O_i in the interfacial region of HfSiO4 on Si(001), 0.5 Å into the Si from interface 2, lower (001) face of Si against HfSiO4, bonded to 3 Si at charge +2 and to 2 Si at charge -2; HISS (remark: one site in one model; one charge is only metastable; not converged with the cell's size; its depth differs with its charge; the same calculation in HSE06 missed its lab check); (+2/0) charge transition level above the Si VBM: -1.11 eV; (+1/0) charge transition level above the Si VBM: -2.52 eV
V_Si near the SiO2/Si(001) interface, model 3, Si side of interface 1, 7.6 Å in, site bound to 4 Si; HISS (remark: one site in one model; one charge is only metastable; the same calculation in HSE06 missed its lab check); (+2/+1) charge transition level above the Si VBM: -0.14 eV